Simulation summary

[DFT-HSE06] BaCdSe2O6 (No. 148), on the lattice of BaSrSe2O6 (remark: without LO-TO splitting): highest-frequency Γ mode without LO–TO splitting = 802 cm^-1
[rMS-RPBEl] LiInSnTe3Se (No. 1): directional harmonic mean hole mass ⟨1/m_h*⟩⁻¹ = 0.348 m₀
[r2SCANh+SOC] Cd4Hg2Se4TeS (No. 8): energy relative to the composition-weighted average of Cd2HgSe2Te and Cd2HgSe2S in their Cm forms = 3.350 meV/atom
[DFT-PBEsol] CsH2N (No. 8), +2% biaxial strain in the (100) plane (remark: without LO-TO splitting): highest-frequency Γ mode without LO–TO splitting = 3362 cm^-1
[DFT-PBEsol] Pt2Cu (No. 139): intrinsic resistivity at 300 K = 10.3 μΩ cm
[DFT-PBEsol] Ga2C (P-3m1): V/N = 12.7 Å^3/atom
[DFT-r2SCAN] MgZnSe2 (No. 115): mean phonon thermal conductivity κ_ph at a temperature of 300 K = 15.04 W/mK, κ_lat ⊥ c at 300 K = 15.85 W/mK, lattice thermal conductivity κ_L along c at 300 K = 13.41 W/mK, isotropic average of the lattice thermal conductivity tensor at 300 K in the absence of isotopic disorder = 16.05 W/mK
[DFT-r2SCAN] TiFe (No. 65), on the lattice of MnFe (remark: doubtful: it relaxed to a cell whose proportions differ from the given one's by over 8%): total magnetic moment per atom = 0.45 μ_B/atom